Computed values

With rev-vdW-DF2, we obtain for SiH$_{2}$CH$_{3}$* on Co/Si-terminated CoSi(100) bearing 0.6 pre-adsorbed 1,4-diisopropyl-1,4-diazabutadiene (iPr-dad) molecules per nm² (1.56 nm² cell, iPr-dad: 1,4-diisopropyl-1,4-diazabutadiene) a nearest-neighbour Si_ads–Co_surf distance of 2.28 Å, a d$_{min}$(Si_ads-Si_surf) of 2.79 Å, a nearest-neighbour H_ads–Co_surf distance of 1.57 Å, a r(C–H) within the adsorbate of 1.10 Å, a r(C–Si) within the adsorbate of 1.89 Å and a longest Si-H bond length in the adsorbate of 1.78 Å.